First-principles data

- amorphous InGaZnO4 generated with a cooling rate of 3 K/ps, O atom (neighbours Ga at 1.84 Å (which has 4 O), Ga at 1.87 Å (4 O), Zn at 1.97 Å (4 O)), defect-free quenched configuration #4, spectral broadening 1 eV, measured ZnO peak used as the energy calibration standard: r2SCAN with a full core hole (remark: not checked against measurements; a learned potential made the glass) peak cross-section of the O K-edge absorption (the only peak) 1.13 Mb